Computed values

1. amorphous InGaZnO4, O atom (neighbours Ga at 1.84 Å (which has 3 O), Zn at 1.95 Å (5 O), Zn at 1.98 Å (5 O); 2.53 Å from the defect) at an O vacancy (charge 0; the missing O was bonded to 1 In, 1 Ga and 2 Zn; nearest metals Ga at 1.5 Å, Zn at 1.7 Å, In at 2.3 Å, Zn at 2.6 Å and Zn at 3.3 Å): HSE06 ΔSCF on r2SCAN geometries (remark: not checked against measurements; a learned potential made the glass) core-level O 1s binding-energy shift (relative to its element's mean in the defect-free film) -1.09 eV